Calculated properties

Compound  Symmetry  Theory  Remark  Enthalpy of formation [eV/atom]  observed
Sr$_2$AlTaO$_6$  P4/mmm  DFT-LDA  doubtful: it includes the strain energy of another functional's geometry  -3.66  -
CsK$_2$Cl$_3$  P$\bar{3}$m1  r2SCAN meta-GGA  -  -2.23  -
LiLuC$_2$O$_6$  R$\bar{3}$  r²SCAN+D4  -  -2.33  -
Ba3SnTi2O9  P-3m1  SevenNet-0 (machine-learned potential)  -  -2.84  -
NaGaH$_4$  F$\bar{4}$3m  RPA@r²SCAN  -  -0.06  -
wurtzite GaAs  P6$_3$mc  DFT-LDA  doubtful: it includes the strain energy of another functional's geometry  -0.32  GaAs (F-43m): formation enthalpy = -71 kJ/mol (298 K)
YMgAl  Imma  r2SCAN meta-GGA  -  -0.33  -
Sr$_2$SiGeO$_6$  Fm$\bar{3}$m  r2SCAN meta-GGA  -  -2.72  -
Sc$_2$InSb  R$\bar{3}$m  DFT (PBEsol)  -  -0.56  -
TaTiSi2P2  P4mm  DFT (PBEsol)  -  -0.77  -
SrPdGe$_3$  I4mm  DFT (PBEsol)  -  -0.61  -
BaCu$_2$InS$_4$  I$\bar{4}$2m  optB88-vdW  doubtful: it includes the strain energy of another functional's geometry  -0.95  -
TiIrPdCu  F$\bar{4}$3m  optB86b-vdW  -  -0.50  -
Hf3SrBaSe8  Cm  r2SCAN meta-GGA  -  -1.78  -
Hf$_2$NbPt  Fm$\bar{3}$m  HSE06 hybrid DFT  doubtful: it includes the strain energy of another functional's geometry  -0.51  -
TiIrRhGa  F$\bar{4}$3m  DFT (PBEsol)  -  -0.79  -
KZrF5  Immm  DFT-LDA  doubtful: it includes the strain energy of another functional's geometry  -3.69  -
MgCdSe2  Pmmn  PET-OMat-S (machine-learned potential)  -  -0.84  -
CsGeAs  P3m1  PBEsol+D3  -  -0.32  -
Pt$_2$Si$_3$  P6$_3$/mmc  r2SCAN meta-GGA  -  -0.54  -
Rb$_2$MgCdF$_6$  Fm$\bar{3}$m  PET-MAD-S 1.6 (machine-learned potential)  -  -3.16  -
LuPd2Ga2  I4/mmm  MS2  doubtful: it includes the strain energy of another functional's geometry  -0.75  -
Y$_4$AgAl$_3$  Pmmm  r2SCAN meta-GGA  -  -0.43  -
HgTl$_2$PbBr$_4$  C2/m  SOGGA  doubtful: it includes the strain energy of another functional's geometry  -0.77  -